{"compound": "amorphous Ga19S81", "method": "r2SCAN+rVV10", "formation energy per atom [eV/atom]": -0.259}
{"compound": "S82Sb18 glass", "method": "r2SCAN+D3", "remark": "a learned potential made the glass; the network and its density may be an artifact of the potential", "formation energy per atom [eV/atom]": -0.035}
{"compound": "Te89In11 glass", "method": "r2SCAN+rVV10", "formation energy per atom [eV/atom]": -0.005}
{"compound": "Ga10Te90 glass", "method": "r2SCAN+rVV10", "formation energy per atom [eV/atom]": 0.015}
{"compound": "In10Te90 glass", "method": "r2SCAN+rVV10", "formation energy per atom [eV/atom]": 0.005}
{"compound": "amorphous Sb24Se76", "method": "r2SCAN+D3", "remark": "a learned potential made the glass; the network and its density may be an artifact of the potential", "formation energy per atom [eV/atom]": -0.065}